gaseous Mo(acac), name: (acetylacetonato)molybdenum
functional: G0W0@ωB97X-D3(BJ)//ωB97X-D3(BJ)
remark: not checked against measurements; a ground state's spin is unsure
IE of occupied level 19, numbered from the top with degenerate levels merged: 16.6 eV
IE of occupied level 20, numbered from the top with degenerate levels merged: 17.8 eV
IE of occupied level 21, numbered from the top with degenerate levels merged: 19.5 eV
IE of occupied level 22, numbered from the top with degenerate levels merged: 22.7 eV
IE of occupied level 23, numbered from the top with degenerate levels merged: 24.1 eV
IE of occupied level 24, numbered from the top with degenerate levels merged: 24.8 eV

gaseous Ru(dmbd)(CO), name: carbonyl(2,3-dimethylbutadiene)ruthenium
functional: G0W0@ωB97X-D3(BJ)//ωB97X-D3(BJ)
remark: not checked against measurements
IE of occupied level 19, numbered from the top with degenerate levels merged: 22.7 eV
IE of occupied level 20, numbered from the top with degenerate levels merged: 23.9 eV
IE of occupied level 21, numbered from the top with degenerate levels merged: 26.0 eV
IE of occupied level 22, numbered from the top with degenerate levels merged: 33.2 eV

gaseous IrCp(CO)(NH3), name: ammine(carbonyl)(cyclopentadienyl)iridium
functional: G0W0@ωB97X-D3(BJ)//ωB97X-D3(BJ)
remark: not checked against measurements
IE of occupied level 19, numbered from the top with degenerate levels merged: 22.4 eV
IE of occupied level 20, numbered from the top with degenerate levels merged: 26.9 eV
IE of occupied level 21, numbered from the top with degenerate levels merged: 29.3 eV
IE of occupied level 22, numbered from the top with degenerate levels merged: 32.5 eV

gaseous Cu(acac)(PH3), name: (acetylacetonato)(phosphine)copper
functional: G0W0@ωB97X-D3(BJ)//ωB97X-D3(BJ)
remark: not checked against measurements
IE of occupied level 19, numbered from the top with degenerate levels merged: 18.7 eV
IE of occupied level 20, numbered from the top with degenerate levels merged: 21.9 eV
IE of occupied level 21, numbered from the top with degenerate levels merged: 22.0 eV
IE of occupied level 22, numbered from the top with degenerate levels merged: 23.4 eV
IE of occupied level 23, numbered from the top with degenerate levels merged: 24.0 eV
IE of occupied level 24, numbered from the top with degenerate levels merged: 30.7 eV

gaseous TaCl4(dmae), name: tetrachloro(2-dimethylaminoethoxo)tantalum
functional: G0W0@ωB97X-D3(BJ)//ωB97X-D3(BJ)
remark: not checked against measurements
IE of occupied level 19, numbered from the top with degenerate levels merged: 17.0 eV
IE of occupied level 20, numbered from the top with degenerate levels merged: 17.7 eV
IE of occupied level 21, numbered from the top with degenerate levels merged: 20.5 eV
IE of occupied level 22, numbered from the top with degenerate levels merged: 22.1 eV
IE of occupied level 23, numbered from the top with degenerate levels merged: 23.8 eV
IE of occupied level 24, numbered from the top with degenerate levels merged: 24.1 eV

gaseous Co(NMe2), name: (dimethylamido)cobalt
functional: G0W0@ωB97X-D3(BJ)//ωB97X-D3(BJ)
remark: not checked against measurements; a ground state's spin is unsure; spin-contaminated
IE of occupied level 19, numbered from the top with degenerate levels merged: 19.5 eV
IE of occupied level 20, numbered from the top with degenerate levels merged: 22.3 eV
IE of occupied level 21, numbered from the top with degenerate levels merged: 26.6 eV

gaseous Cu(acac), name: (acetylacetonato)copper
functional: G0W0@ωB97X-D3(BJ)//ωB97X-D3(BJ)
remark: not checked against measurements
IE of occupied level 19, numbered from the top with degenerate levels merged: 22.4 eV
IE of occupied level 20, numbered from the top with degenerate levels merged: 23.8 eV
IE of occupied level 21, numbered from the top with degenerate levels merged: 24.5 eV
IE of occupied level 22, numbered from the top with degenerate levels merged: 31.3 eV

gaseous Ni(EtCp)F, name: (ethylcyclopentadienyl)fluoronickel
functional: G0W0@ωB97X-D3(BJ)//ωB97X-D3(BJ)
remark: not checked against measurements
IE of occupied level 19, numbered from the top with degenerate levels merged: 13.6 eV
IE of occupied level 20, numbered from the top with degenerate levels merged: 13.6 eV
IE of occupied level 21, numbered from the top with degenerate levels merged: 13.7 eV
IE of occupied level 22, numbered from the top with degenerate levels merged: 13.7 eV
IE of occupied level 23, numbered from the top with degenerate levels merged: 13.7 eV
IE of occupied level 24, numbered from the top with degenerate levels merged: 13.8 eV

gaseous MoCp2F2, name: bis(cyclopentadienyl)difluoromolybdenum
functional: G0W0@ωB97X-D3(BJ)//ωB97X-D3(BJ)
remark: not checked against measurements
IE of occupied level 19, numbered from the top with degenerate levels merged: 23.2 eV
IE of occupied level 20, numbered from the top with degenerate levels merged: 27.5 eV
IE of occupied level 21, numbered from the top with degenerate levels merged: 32.3 eV

gaseous Nb(iPr)F4, name: tetrafluoro(isopropyl)niobium
functional: G0W0@ωB97X-D3(BJ)//ωB97X-D3(BJ)
remark: not checked against measurements
IE of occupied level 19, numbered from the top with degenerate levels merged: 35.4 eV
IE of occupied level 20, numbered from the top with degenerate levels merged: 36.2 eV

gaseous Ir(MeCp), name: (methylcyclopentadienyl)iridium
functional: G0W0@ωB97X-D3(BJ)//ωB97X-D3(BJ)
remark: not checked against measurements
IE of occupied level 19, numbered from the top with degenerate levels merged: 18.2 eV
IE of occupied level 20, numbered from the top with degenerate levels merged: 21.5 eV
IE of occupied level 21, numbered from the top with degenerate levels merged: 22.6 eV
IE of occupied level 22, numbered from the top with degenerate levels merged: 23.9 eV
IE of occupied level 23, numbered from the top with degenerate levels merged: 27.0 eV

gaseous WPhF5, name: pentafluoro(phenyl)tungsten
functional: G0W0@ωB97X-D3(BJ)//ωB97X-D3(BJ)
remark: not checked against measurements
IE of occupied level 19, numbered from the top with degenerate levels merged: 20.1 eV
IE of occupied level 20, numbered from the top with degenerate levels merged: 24.0 eV
IE of occupied level 21, numbered from the top with degenerate levels merged: 26.9 eV
IE of occupied level 22, numbered from the top with degenerate levels merged: 36.3 eV
IE of occupied level 23, numbered from the top with degenerate levels merged: 37.3 eV